formula & space group & theory & bulk over shear modulus & longitudinal sound speed [km/s] & transverse sound speed [km/s] & mean sound speed [km/s] & Debye temperature [K] & minimum lattice thermal conductivity [W/(m K)] \\
\hline
TiVS3 & P2_1/m, #11 & DFT-r2SCAN & 1.45 & 5.97 & 3.57 & 3.95 & 453 & 1.1 \\